{"compound": "Ag2O2Sr", "space_group": "I41/amd", "method": "BEEF-vdW", "hole effective mass (harmonic mean over directions) [m_e]": 0.671}
{"compound": "Cl2Cs2HfI4", "space_group": "C2/m", "method": "LDA", "hole effective mass (harmonic mean over directions) [m_e]": 1.014}
{"compound": "wurtzite Si0.5Ge0.5", "space_group": "P63mc", "method": "PBEsol", "volume per atom [Å³/atom]": 21.2}
{"compound": "ordered Cs0.5Li0.5CuBr2", "space_group": "I222", "system": "ε_[100] = -0.5%, uniaxial", "method": "PBEsol", "lowest Γ-point phonon frequency excluding acoustic modes (imaginary reported as negative) [1/cm]": 14.22, "mean high-frequency relative permittivity": 3.352, "directionally averaged long-wavelength refractive index": 1.831}
{"compound": "wurtz-stannite Cu2MgSe4Si", "system": "ε_[010] = -2.4%, uniaxial", "method": "r2SCAN+D3(BJ)-ATM", "ΔE vs. the undeformed cell [meV per atom]": 2.698, "uniaxial stress (tension positive) [GPa]": -1.647}
{"compound": "CdGa2Se2Te2", "space_group": "C2", "method": "LDA", "heat of formation [eV/atom]": -0.44}
{"compound": "CoCu8IrNi2", "space_group": "I4/mmm", "method": "r2SCAN", "net magnetic moment μ [μ_B/atom]": 0.24}
{"compound": "CrF6Rb", "space_group": "R-3", "system": "biaxial ε∥ = -2.4%, (0001) plane", "method": "LDA+U", "net magnetic moment μ [μ_B/atom]": 0.12}